DFT results

NpLiRbCl<sub>6</sub> (space group P-31c)
functional: r2SCAN+U
nearest neighbours (Li–Cl): 2.60 Å
nearest neighbours (Np–Cl): 2.62 Å
nearest neighbours (Rb–Cl): 3.30 Å

rock-salt RbBr (space group Fm-3m)
functional: r2SCAN+rVV10
nearest neighbours (Rb–Br): 3.42 Å

NaLi<sub>2</sub>C<sub>2</sub>O<sub>6</sub> (space group P-1)
functional: DFT (r2SCAN)
nearest neighbours (C–O): 1.27 Å
nearest neighbours (Li–O): 1.91 Å
nearest neighbours (Na–O): 2.36 Å

Na2Mn2TiTe6 (space group C2/m)
functional: r2SCAN+rVV10
nearest neighbours (Ti–Te): 2.76 Å
nearest neighbours (Mn–Te): 2.79 Å
nearest neighbours (Na–Te): 3.17 Å

Al<sub>4</sub>AuRhSr<sub>2</sub> (space group Amm2)
functional: DFT (r2SCAN)
nearest neighbours (Rh–Al): 2.52 Å
nearest neighbours (Au–Al): 2.61 Å
nearest neighbours (Sr–Rh): 3.05 Å
nearest neighbours (Sr–Au): 3.15 Å

Sr<sub>6</sub>P<sub>3</sub>F (space group Cmc2<sub>1</sub>)
functional: r2SCAN+rVV10
nearest neighbours (Sr–F): 2.46 Å
nearest neighbours (Sr–P): 3.02 Å

AgSnCl6 (space group C2/m)
functional: r2SCAN+rVV10
nearest neighbours (Sn–Cl): 2.38 Å
nearest neighbours (Ag–Cl): 2.47 Å

Pd2Au6Ga (space group P-1)
functional: DFT (r2SCAN)
nearest neighbours (Pd–Ga): 2.58 Å
nearest neighbours (Au–Ga): 2.74 Å
nearest neighbours (Au–Au): 2.77 Å

Sn<sub>2</sub>GeF<sub>6</sub> (space group P-1)
functional: DFT (r2SCAN)
nearest neighbours (Ge–F): 1.86 Å
nearest neighbours (Sn–F): 2.05 Å

YSc3Fe (space group Pm-3m)
functional: DFT (r2SCAN)
nearest neighbours (Sc–Fe): 2.47 Å
nearest neighbours (Y–Sc): 3.49 Å

CaCo4O8 (space group C2/m)
functional: r2SCAN+U
nearest neighbours (Co–O): 1.86 Å
nearest neighbours (Ca–O): 2.37 Å

Ca<sub>6</sub>SbSe<sub>4</sub> (space group Cmcm)
functional: r2SCAN+rVV10
nearest neighbours (Ca–Se): 2.87 Å
nearest neighbours (Ca–Sb): 3.13 Å

Ga<sub>4</sub>Au<sub>3</sub>RhCa<sub>2</sub> (space group P-4m2)
functional: DFT (r2SCAN)
nearest neighbours (Au–Ga): 2.53 Å
nearest neighbours (Rh–Ga): 2.53 Å
nearest neighbours (Ca–Au): 3.17 Å

Re<sub>2</sub>LiO<sub>2</sub>F<sub>6</sub> (space group C2)
functional: DFT (r2SCAN)
nearest neighbours (Re–O): 1.85 Å
nearest neighbours (Li–F): 1.88 Å
nearest neighbours (Re–F): 1.92 Å

SrCuZnGa2 (space group I-4m2)
functional: DFT (r2SCAN)
nearest neighbours (Cu–Ga): 2.52 Å
nearest neighbours (Zn–Ga): 2.52 Å
nearest neighbours (Sr–Ga): 3.34 Å

ZnAu<sub>3</sub>La (space group Pnma)
functional: DFT (r2SCAN)
nearest neighbours (Au–Zn): 2.50 Å
nearest neighbours (Au–Au): 2.70 Å
nearest neighbours (La–Au): 3.11 Å